Formula, Symmetry, Theory, Elastic stiffness c13 [GPa], Elastic stiffness c33 [GPa], Elastic stiffness c44 [GPa], ν (Hill average), Longitudinal acoustic velocity (polycrystalline average) [km/s], Shear sound speed (polycrystalline) [km/s]
tetragonal ordered Sr₀.₅Ca₀.₅Te, No. 123, rVV10, 12.07, 85.63, 16.31, 0.242, 3.861, 2.251